First-principles data

formula & symmetry & case & method & remark & result \\
\hline
α-cristobalite SiO2(101) with a single-silanol density of 4.9 nm⁻² & - & band of the umbrella of CH3 bonded to N (6 modes per cell) at the reacting site after the step Al-O-H* + Hf(NMe2)4 → Al-O-Hf(NMe2)3* + HNMe2 (earlier: AlMe3 monomer binds at O-H and loses Me as CH4, then H2O replaces the grafted group's Me with OH, releasing CH4 (twice)), A_cell = 1.6 nm² & r2SCAN+rVV10 & such values missed their lab check in r2SCAN+rVV10; the product may have lower forms & ω_harm (lowest mode of the band) 1425 cm⁻¹; upper end of the band's harmonic frequency range 1456 cm⁻¹ \\
amorphous InGaZnO_x (In/Ga/Zn molar ratio 5/1/3) & - & O atom (neighbours Ga at 1.85 Å (which has 4 O), Zn at 2.04 Å (4 O), In at 2.11 Å (5 O), Zn at 2.26 Å (4 O); 3.52 Å from the defect) at an O vacancy (charge +2; the missing O was bonded to 1 In, 1 Ga and 1 Zn; nearest metals Ga at 1.8 Å, Zn at 2.1 Å, In at 2.4 Å, Zn at 3.3 Å and In at 3.4 Å), 1 eV broadening, energies calibrated against the measured ZnO peak & LAK with a full core hole on r2SCAN geometries & such values missed their lab check; a learned potential made the glass & E_onset (O K-edge, σ = 0.25 Mb) 532.16 eV; E_centroid (O K-edge XAS, 528–548 eV) 538.37 eV; O K-edge XANES peak energy (peak 1 of 2) 536.5 eV; position of the 2nd of 2 oxygen K-edge absorption peaks 542.2 eV \\
LuCu2 & Imma, #74 & (101) surface orientation, in-plane transport direction orthogonal to [11-1], no grain boundaries, purely diffuse surface scattering & r2SCAN + a Boltzmann size-effect model & not checked against measurements; its bulk resistivity comes from a calculation that missed its lab check & film resistivity ρ at t = 5 nm, T = 295 K 33.2 μΩ·cm; film resistivity ρ at t = 10 nm, T = 295 K 27.5 μΩ·cm; film resistivity ρ at t = 20 nm, T = 295 K 24.6 μΩ·cm \\
hydroxylated m-HfO2(-111) with 2.3 terminal and 2.3 bridging OH groups per nm² & - & band of the skeletal bend at C bonded to Mo and O (mixed with the skeletal bend at Mo bonded to five C and O; skeletal bend at O bonded to C and Hf; the highest in wavenumber of 4 such; 2 modes per cell) at the reacting site after the step Mo(CO)6 → Mo(CO)5* + CO, A_cell = 1.3 nm² & r2SCAN+rVV10 & such values missed their lab check in r2SCAN+rVV10; the product may have lower forms & intensity-weighted mean harmonic frequency 548 cm⁻¹; harmonic frequency of the deuterated isotopologue (D replacing H) 548 cm⁻¹ \\